First-principles data

RuRh₄Pt₄ (I4/mmm, no. 139)
functional: r2SCAN meta-GGA
density of states N(E) averaged over approximately E_F ± 0.2 eV: 1.472 states/eV per atom

TiNi₂Cu (Pmmn, no. 59)
functional: HSE12s
density of states N(E) averaged over approximately E_F ± 0.2 eV: 0.380 states/eV per atom

CuAsSe(100) surface (Pnma, no. 62), film thickness 11.6 Å
functional: vdW-DF2
density of states N(E) averaged over approximately E_F ± 0.2 eV: 0.067 states/eV per atom

Ti4IrRh (P4/mmm), (101) surface, 11.6 Å film
functional: r2SCAN meta-GGA
density of states N(E) averaged over approximately E_F ± 0.2 eV: 0.752 states/eV per atom

CaCoSb₂, thin film exposing the (101) face, about 8 Å thick, orientation given in the ordered crystal's axes, with bismuth in place of the outermost antimony
functional: TASK
density of states N(E) averaged over approximately E_F ± 0.2 eV: 0.651 states/eV per atom
electron spin polarization in an energy window around E_F: -30.70 %
largest single-site spin moment (m_max): 1.769 Bohr magnetons

Ba5Sr4Mg (P4/mmm), (101) surface, 8.6 Å film
functional: HSE06 hybrid DFT
density of states N(E) averaged over approximately E_F ± 0.2 eV: 1.178 states/eV per atom

Sr₂LaAg₆(10-10) surface (P6/mmm, no. 191), film thickness 21.3 Å
functional: HSE06 hybrid DFT
remark: doubtful
density of states N(E) averaged over approximately E_F ± 0.2 eV: 0.428 states/eV per atom

hexagonal close-packed Ni(11-20) surface, film thickness 4.9 Å
functional: DFT-LDA
density of states N(E) averaged over approximately E_F ± 0.2 eV: 2.122 states/eV per atom
electron spin polarization in an energy window around E_F: -86.01 %
largest single-site spin moment (m_max): 0.719 Bohr magnetons

RhPd5 (P4/mmm), (101) surface, 10.6 Å film
functional: HSE06 hybrid DFT
remark: doubtful
density of states N(E) averaged over approximately E_F ± 0.2 eV: 1.010 states/eV per atom

NbRh (Pmma), (100) surface, 13.6 Å film
functional: r2SCAN meta-GGA
density of states N(E) averaged over approximately E_F ± 0.2 eV: 0.691 states/eV per atom

ordered Ag₂Te₀.₅Se₂.₅(110) surface (I4/m, no. 87), film thickness 6.2 Å
functional: optB88-vdW
density of states N(E) averaged over approximately E_F ± 0.2 eV: 0.623 states/eV per atom

ScZrTi₂P₂ (I4mm, no. 107)
functional: HSE06 hybrid DFT
density of states N(E) averaged over approximately E_F ± 0.2 eV: 0.497 states/eV per atom